First-principles data

Formula	Case	Functional	Remark	Result
bare RuAl(110)	surface Ru atom (bonded to 6 Al and 4 Ru, and to 2 C of the adsorbate; 0.1 Å above the adsorbate-free surface's top heavy atom; one of 2 alike) beside intact adsorbed Pt(MeCp)Me3, coverage 1.00 per nm²	PBEsol ΔSCF on r2SCAN+rVV10 geometries	its lab check passed, but had no case like this; partly dissociated, with a bond stretched by over 18%; its calibration, in a metal, may not carry over; at best metastable, as a reacted form is lower	Ru 3d5/2 core-level binding energy (CLBE, Fermi-level reference, aligned to one measured peak) 278.87 eV
bare Ru(0001) slab	surface Ru atom (bonded to H and 9 Ru; level with the adsorbate-free surface's top heavy atom; one of 2 alike) beside intact adsorbed Ta(NtBu)(NEt2)3, adsorption density 0.63 nm⁻²	r2SCAN ΔSCF on r2SCAN+rVV10 geometries	its lab check passed, but had no case like this	Ru 3d5/2 core-level binding energy (CLBE, Fermi-level reference, aligned to one measured peak) 279.66 eV; XPS chemical shift of Ru 3d5/2 from the substrate component -0.33 eV; initial-state part of BE(Ru 3d5/2) − BE(substrate Ru 3d5/2) -0.28 eV; core-hole screening contribution to the Ru 3d5/2 BE shift relative to the substrate signal -0.05 eV